SrMgLiSi$_2$ (space group P4$_2$/mmc)
functional: PBEsol
E$_f$: -0.38 eV per atom

Co$_2$AlPb$_2$ (space group P$\bar{3}$m1)
functional: MACE-MPA-0 (machine-learned potential)
bulk modulus: 38 GPa

Zr$_2$FeN (space group P6$_3$/mmc)
functional: LDA
atomic orbital magnetic moment (most magnetic element): 0.020 Bohr magnetons
Voigt-Reuss-Hill Poisson ratio ν$_{VRH}$: 0.309
longitudinal acoustic velocity (polycrystalline average): 6.295 km/s
polycrystalline shear wave velocity: 3.312 km/s
Debye temperature Θ$_D$ from the average sound velocity: 459.0 K

MnFeRhGe (space group F$\bar{4}$3m), (111) in-plane biaxial strain of -1.6%
functional: HISS
remark: doubtful: the cells may be in different spin or electronic states, so their differences needn't come from the stated change
electronic density of states near the Fermi level (within about 0.2 eV): 0.259 states/eV per atom
spin polarization near the Fermi level: 19.33 %
largest single-site spin moment (m$_{max}$): 3.935 Bohr magnetons